Computed values

formula & system & theory & remark & thermochemical threshold energy at 0 K [eV] \\
\hline
reaction CF3OCHF2(g) + e⁻ → CF3O⁻(g) + CHF2⁺(g) + e⁻ & parent molecule: difluoromethyl trifluoromethyl ether & B2GP-PLYP-D3(BJ)//ωB97X-D3(BJ) & not checked against measurements & 8.62 \\
dissociative electron capture by gaseous POBr2 to give PBr2 + O⁻ & - & CCSD(T)//ωB97X-D3(BJ) & not checked against measurements & 3.41 \\
gas-phase dissociative ionization e⁻ + Zr(MeCp)Me → ZrMe + MeCp⁺ + 2 e⁻ & - & r²SCAN-D4//ωB97X-D3(BJ) & not checked against measurements; a ground state's spin is unsure & 12.24 \\
gas-phase dissociative ionization e⁻ + C6H6 → Ph⁺ + H + 2 e⁻ & parent molecule: benzene & B2GP-PLYP-D3(BJ)//ωB97X-D3(BJ) & this method's mean absolute error is over its lab check's limit & 12.94 \\
gas-phase dissociative electron attachment e⁻ + SiMe2(NHMe) → SiMe(NHMe) + CH3⁻ & - & r²SCAN-D4//ωB97X-D3(BJ) & not checked against measurements & 2.22 \\
gas-phase dissociative ionization e⁻ + nBuSH → nPr + CH2SH⁺ + 2 e⁻ & parent molecule: 1-butanethiol & PBE0-D3(BJ)//ωB97X-D3(BJ) & not checked against measurements & 11.04 \\
gas-phase electron–ZnCl(NSi2H6) collision process yielding the Zn(NSi2H6)⁺ fragment ion, a neutral Cl atom and 2 free electrons & - & B2GP-PLYP-D3(BJ)//ωB97X-D3(BJ) & not checked against measurements & 12.57 \\
gas-phase dissociative electron attachment e⁻ + SeEtCl → SeEt + Cl⁻ & - & r²SCAN-D4//ωB97X-D3(BJ) & not checked against measurements & -0.87 \\
gas-phase ion-pair formation e⁻ + AgCl(CNMe) → Ag(CNMe)⁺ + Cl⁻ + e⁻ & CNMe: methyl isocyanide & B2GP-PLYP-D3(BJ)//ωB97X-D3(BJ) & not checked against measurements & 6.43 \\
the gas-phase dissociative ionization e⁻ + Ta(OMe)5 → Ta(OMe)4⁺ + OCH3 + 2 e⁻ & - & PBE0-D3(BJ)//ωB97X-D3(BJ) & not checked against measurements & 8.71 \\
the gas-phase dissociative electron attachment e⁻ + SnCl(NH2)2 → Sn(NH2)2 + Cl⁻ & - & ωB97M-V//ωB97X-D3(BJ) & not checked against measurements & -1.52 \\
gas-phase dissociative electron attachment e⁻ + SiF3(OPh) → SiF3⁻ + OPh & - & ωB97M-V//ωB97X-D3(BJ) & not checked against measurements & 2.06 \\
reaction MoCl(OH)(g) + e⁻ → MoCl⁺(g) + OH(g) + 2e⁻ & - & ωB97M-V//ωB97X-D3(BJ) & not checked against measurements & 12.02 \\
gas-phase dissociative electron attachment e⁻ + Ti(NH2)2(NMe2) → Ti(NH2)2⁻ + NMe2 & - & B2GP-PLYP-D3(BJ)//ωB97X-D3(BJ) & not checked against measurements; spin-contaminated & 3.37 \\
gas-phase ion-pair formation e⁻ + ZnEtI → ZnEt⁺ + I⁻ + e⁻ & - & r²SCAN-D4//ωB97X-D3(BJ) & not checked against measurements & 7.50 \\
the gas-phase dissociative electron attachment e⁻ + GeH3 → GeH2⁻ + H & - & PBE0-D3(BJ)//ωB97X-D3(BJ) & not checked against measurements & 1.29 \\
the gas-phase dissociative ionization e⁻ + FeOCl → FeO⁺ + Cl + 2 e⁻ & - & r²SCAN-D4//ωB97X-D3(BJ) & not checked against measurements; a ground state's spin is unsure & 12.73 \\
capture of a free electron by vapor-phase MoCl5(NCO) with dissociation to MoCl5⁻ + NCO & - & r²SCAN-D4//ωB97X-D3(BJ) & not checked against measurements & -1.93 \\
the gas-phase ion-pair formation e⁻ + WO(NH2)2 → W(NH2)2⁺ + O⁻ + e⁻ & - & r²SCAN-D4//ωB97X-D3(BJ) & not checked against measurements & 12.99 \\
gas-phase ion-pair formation e⁻ + Ga(CH2Ph)Cl2 → GaCl2⁻ + CH2Ph⁺ + e⁻ & - & r²SCAN-D4//ωB97X-D3(BJ) & not checked against measurements & 6.81 \\
process ZrF2Cl(g) + e⁻ → ZrFCl(g) + F⁺(g) + 2e⁻ & - & B2GP-PLYP-D3(BJ)//ωB97X-D3(BJ) & not checked against measurements & 24.27 \\
gas-phase dissociative ionization e⁻ + MoCl3(OiPr) → MoCl2(OiPr) + Cl⁺ + 2 e⁻ & - & PBE0-D3(BJ)//ωB97X-D3(BJ) & not checked against measurements & 16.40 \\
reaction P(SiH3)2(g) + e⁻ → P(SiH3)⁻(g) + SiH3⁺(g) + e⁻ & - & B2GP-PLYP-D3(BJ)//ωB97X-D3(BJ) & not checked against measurements & 9.35 \\
gas-phase dissociative ionization e⁻ + AlH2(OtBu) → AlH2 + OtBu⁺ (rearranged) + 2 e⁻ & - & PBE0-D3(BJ)//ωB97X-D3(BJ) & not checked against measurements & 10.64 \\
the gas-phase dissociative ionization e⁻ + SiHCl3 → SiHCl2⁺ + Cl + 2 e⁻ & - & PBE0-D3(BJ)//ωB97X-D3(BJ) & not checked against measurements & 12.51 \\
the gas-phase ion-pair formation e⁻ + SbH2(NCO) → SbH2⁺ + NCO⁻ + e⁻ & - & r²SCAN-D4//ωB97X-D3(BJ) & not checked against measurements & 8.57 \\
Ba⁺ production in the gas phase through e⁻ + BaO → Ba⁺ + O + 2e⁻ & - & PBE0-D3(BJ)//ωB97X-D3(BJ) & not checked against measurements & 10.83 \\
gas-phase dissociative electron attachment e⁻ + Mo(MeCp)(CO)(NO) → Mo(MeCp)(NO)⁻ + CO & - & PBE0-D3(BJ)//ωB97X-D3(BJ) & not checked against measurements; the double hybrid and the other functionals disagree & 0.97 \\
gas-phase dissociative ionization e⁻ + ScMe2 → ScMe + CH3⁺ + 2 e⁻ & - & PBE0-D3(BJ)//ωB97X-D3(BJ) & not checked against measurements & 12.63 \\
reaction ScH2(OH)(g) + e⁻ → ScH2(g) + OH⁺(g) + 2e⁻ & - & ωB97M-V//ωB97X-D3(BJ) & not checked against measurements & 18.53 \\
the gas-phase dissociative ionization e⁻ + AlMe(NEt2) → Al(NEt2)⁺ + CH3 + 2 e⁻ & - & CCSD(T)//ωB97X-D3(BJ) & not checked against measurements & 9.35 \\
Bi⁺ production in the gas phase through e⁻ + BiBr → Bi⁺ + Br + 2e⁻ & - & B2GP-PLYP-D3(BJ)//ωB97X-D3(BJ) & not checked against measurements; an atom's spin-orbit lowering may be too small & 9.88 \\